Within PBEsol, KMgBiBr6 (No. 149) is found to have an elastic stiffness coefficient c33 of 10.88 GPa, an elastic stiffness coefficient c44 of 5.78 GPa, a VRH Poisson's ratio of 0.317, a polycrystalline longitudinal sound velocity of 2.262 km/s, a transverse sound velocity vt of the polycrystalline aggregate of 1.172 km/s and a Debye temperature derived from elastic moduli of 119.6 K.

Ba2RuRhGe2 (No. 115) was studied in HSE06 (remark: doubtful: it relaxed to a cell whose proportions differ from the given one's by over 8%), where its elastic stiffness coefficient c33 equals 10.92 GPa, its elastic stiffness coefficient c44 equals 6.64 GPa, its VRH Poisson's ratio equals 0.193, its polycrystalline longitudinal sound velocity equals 2.852 km/s, its transverse sound velocity vt of the polycrystalline aggregate equals 1.760 km/s and its Debye temperature derived from elastic moduli equals 187.7 K.